Calculated properties

[PET-OMAD-S (machine-learned potential)] Ge2Si3C5 [R3m] (remark: doubtful: it includes the strain energy of another functional's geometry): formation energy from the elements = 0.46 eV/atom
[PET-MAD-S 1.6 (machine-learned potential)] InGaSe2 [I222]: formation energy from the elements = -0.51 eV/atom
[PET-MAD-S 1.6 (machine-learned potential)] tantalum arsenide (TaAs) [I4_1md]: formation energy from the elements = -0.63 eV/atom
[DFT (PBEsol)] SrMnOTe [Cmcm]: formation energy from the elements = -1.29 eV/atom
[DFT (PBEsol)] AgCu2Al [F-43m]: formation energy from the elements = -0.09 eV/atom
[optB86b-vdW] GeSiCSn [R3m] (remark: doubtful: it includes the strain energy of another functional's geometry): formation energy from the elements = 0.18 eV/atom
[DFT (PBE)] Si5Ge7 [P3]: formation energy from the elements = 0.03 eV/atom
[r2SCAN+rVV10] TaNbRu2Co2 [Imm2] (remark: doubtful: it includes the strain energy of another functional's geometry): formation energy from the elements = -0.05 eV/atom
[MACE-MPA-0 (machine-learned potential)] Pb2HfZrO6 [P4/mmm]: formation energy from the elements = -2.62 eV/atom
[rSCAN] Ge3Sn3N8 [P-6] (remark: doubtful: it includes the strain energy of another functional's geometry): formation energy from the elements = 0.06 eV/atom
[DFT (PBE)] Ta4NiAl11 [C222] (remark: doubtful: it includes the strain energy of another functional's geometry): formation energy from the elements = -0.28 eV/atom
[optB88-vdW] Ba2ZrTiO6 [Fm-3m] (remark: doubtful: it includes the strain energy of another functional's geometry): formation energy from the elements = -3.73 eV/atom
[DFT (PBEsol)] beta-gallium oxide [C2/m]: formation energy from the elements = -1.94 eV/atom [measured: formation enthalpy -1089.1 kJ/mol (monoclinic, 298 K)]
[DFT (PBE)] MnCoP [Pnma]: formation energy from the elements = -0.65 eV/atom
[PET-MAD-S 1.6 (machine-learned potential)] Ti2GeSi [C222]: formation energy from the elements = -0.23 eV/atom
[DFT (PBE)] Re3Mn3Sn2 [Pm] (remark: doubtful): formation energy from the elements = 0.27 eV/atom
[MACE-MPA-0 (machine-learned potential)] tungsten diphosphide (WP2) [Cmc2_1]: formation energy from the elements = -0.41 eV/atom
[PET-OMat-S (machine-learned potential)] rock-salt ZrN [Fm-3m]: formation energy from the elements = -1.82 eV/atom [measured: formation enthalpy -365.3 kJ/mol, or -1.893 eV/atom (fcc metal lattice, 298 K)]
[DFT (r2SCAN)] Bi2MnGeTe5 [P3m1] (remark: doubtful: it includes the strain energy of another functional's geometry): formation energy from the elements = -0.25 eV/atom
[DFT (PBEsol)] ZrSi5C6 [P3m1]: formation energy from the elements = -0.14 eV/atom
[DFT (PBEsol)] CuAl2-type CuIn2 (remark: doubtful: it includes the strain energy of another functional's geometry): formation energy from the elements = -0.02 eV/atom
[PET-MAD-S 1.6 (machine-learned potential)] SiSn [R3m]: formation energy from the elements = 0.20 eV/atom
[TPSS] NbW3Si8 [Cmmm] (remark: doubtful: it includes the strain energy of another functional's geometry): formation energy from the elements = -0.44 eV/atom
[DFT (LDA)] InPb2VO6 [Amm2]: formation energy from the elements = -1.99 eV/atom
[DFT (PBE)] NiCoSi2 [P4/mmm]: formation energy from the elements = -0.35 eV/atom
[MACE-MPA-0 (machine-learned potential)] SrLuCuS3 [Cmcm]: formation energy from the elements = -1.69 eV/atom
[DFT (r2SCAN)] MnNiSe2 [R-3m] (remark: doubtful: it includes the strain energy of another functional's geometry): formation energy from the elements = -0.43 eV/atom
[DFT (PBEsol)] cubic Laves phase NaPt2: formation energy from the elements = -0.29 eV/atom
[WC] AgCu7O4 [P2/m]: formation energy from the elements = -0.37 eV/atom
[DFT (PBE)] RuIr3O8 [R-3]: formation energy from the elements = -0.78 eV/atom
[DFT (PBEsol)] fluorite-type PtSn2 [Fm-3m]: formation energy from the elements = -0.49 eV/atom
[DFT (PBE)] HfZrN2 [P3m1] (remark: doubtful: it includes the strain energy of another functional's geometry): formation energy from the elements = -1.68 eV/atom